Calculated properties

Formula & Case & Theory & Remark & Standard Gibbs energy change at 25 °C [kJ/mol] \\
\hline
aqueous conversion of [Ge(C6H5O3)(OH)3(H2O)] (distorted octahedral, singlet, ligand bound by 1 carbonyl O and 1 phenolic O) to [Ge(C6H5O3)(OH)3] (trigonal bipyramidal, singlet, ligand bound by 1 carbonyl O and 1 phenolic O) & balanced by liquid water; ligand, in any protonation state: maltolate & ωB97M-V/SMD//B3LYP-D4 with no outer waters & not checked against measurements & -17.7 \\
the aqueous conversion of [Cd(C6H4O2)2(H2O)2]²⁻ (distorted trigonal bipyramidal, singlet, ligand bound by 3 phenolic O) to [Cd(C6H4O2)2]²⁻ (tetrahedral, singlet, ligand bound by 4 phenolic O) & balanced by liquid water; ligand, in any protonation state: catecholate & r²SCAN-D4/SMD//B3LYP-D4 with no outer waters & not checked against measurements & -17.5 \\
aqueous conversion of [Zr(C3H6NO3)(OH)3(H2O)] (distorted octahedral, singlet, ligand bound by 1 amine N and 1 carboxyl O, protonated at alcohol O) to [Zr(C3H6NO3)(OH)3(H2O)2] (octahedral, singlet, ligand bound by 1 carboxyl O, protonated at alcohol O) & balanced by liquid water; ligand, in any protonation state: L-serinate & r²SCAN-D4/SMD//B3LYP-D4 with no outer waters & not checked against measurements & 10.1 \\
the aqueous conversion of [FeCl2(OH)(H2O)2]⁻ (trigonal bipyramidal, quintet) to [FeCl2(OH)(H2O)]⁻ (tetrahedral, quintet) & balanced by liquid water & ωB97M-V/SMD//B3LYP-D4 with 12 explicit outer waters and a learned potential's vibrations & not checked against measurements; unsure by about 10 kJ/mol & 7.0 \\
the aqueous conversion of [Ru(NH3)6(H2O)]⁴⁺ (capped trigonal prismatic, singlet) to [Ru(NH3)6]⁴⁺ (octahedral, triplet) & balanced by liquid water & ωB97M-V/SMD//B3LYP-D4 with no outer waters & not checked against measurements & 14.3 \\
aqueous conversion of [Ti(H2PO4)(H2O)5]²⁺ (octahedral, doublet, ligand bound by 1 phosphoryl O, protonated at phosphoryl O ×2) to [Ti(H2PO4)(H2O)6]²⁺ (pentagonal bipyramidal, doublet, ligand bound by 1 phosphoryl O, protonated at phosphoryl O ×2) & balanced by liquid water; ligand, in any protonation state: phosphate & PBE0-D3(BJ)/SMD//B3LYP-D4 with no outer waters & not checked against measurements & 23.8 \\
the aqueous conversion of [Nb(O2)3(H2O)2]⁻ (roughly dodecahedral, singlet, ligand bound by 6 O) to [Nb(O2)3(H2O)]⁻ (capped octahedral, singlet, ligand bound by 6 O) & balanced by liquid water; ligand, in any protonation state: peroxide & PBE0-D3(BJ)/SMD//B3LYP-D4 with no outer waters & not checked against measurements & -15.0 \\
the aqueous conversion of [Hf(C2H2O3)(H2O)6]²⁺ (dodecahedral, singlet, ligand bound by 1 alcohol O and 1 carboxyl O) to [Hf(C2H3O3)(OH)(H2O)5]²⁺ (dodecahedral, singlet, ligand bound by 1 alcohol OH and 1 carboxyl O, protonated at coordinated alcohol O) & balanced by liquid water; ligand, in any protonation state: glycolate & LC-ωPBE-D3(BJ)/SMD//B3LYP-D4 with no outer waters & not checked against measurements & 3.5 \\
aqueous conversion of [Hf(C2H5O2)(OH)(H2O)6]²⁺ (dodecahedral, singlet, ligand bound by 1 alcohol O, protonated at alcohol O) to [Hf(C2H5O2)(OH)(H2O)5]²⁺ (pentagonal bipyramidal, singlet, ligand bound by 1 alcohol O, protonated at alcohol O) & balanced by liquid water; ligand, in any protonation state: ethylene glycol & ωB97M-V/SMD//B3LYP-D4 with 12 explicit outer waters and a learned potential's vibrations & not checked against measurements; unsure by about 10 kJ/mol & 13.0 \\
aqueous conversion of [Ce(C4H5O6)(H2O)6]³⁺ (dodecahedral, singlet, ligand bound by 1 alcohol O and 1 carboxyl O, protonated at alcohol O and carboxyl O ×2) to [Ce(C4H5O6)(H2O)7]³⁺ (tricapped trigonal prismatic, singlet, ligand bound by 1 alcohol O and 1 carboxyl O, protonated at alcohol O and carboxyl O ×2) & balanced by liquid water; ligand, in any protonation state: L-tartrate & r²SCAN-D4/SMD//B3LYP-D4 with no outer waters & not checked against measurements & 2.1 \\
aqueous conversion of [Ta(C5H8NO4)(OH)4(H2O)] (octahedral, singlet, ligand bound by 1 carboxyl O, protonated at amine N) to [Ta(C5H8NO4)(OH)4] (octahedral, singlet, ligand bound by 2 carboxyl O, protonated at amine N) & balanced by liquid water; ligand, in any protonation state: L-glutamate & r²SCAN-D4/SMD//B3LYP-D4 with no outer waters & not checked against measurements & -14.8 \\
aqueous conversion of [Sn(C2H4NO2)2(OH)2] (distorted octahedral, singlet, ligand bound by 2 amine N and 2 carboxyl O) to [Sn(C2H4NO2)(C2H5NO2)(OH)3] (octahedral, singlet, ligand bound by 1 amine N and 2 carboxyl O, protonated at amine N) & balanced by liquid water; ligand, in any protonation state: glycinate & r²SCAN-D4/SMD//B3LYP-D4 with no outer waters & not checked against measurements & 20.3 \\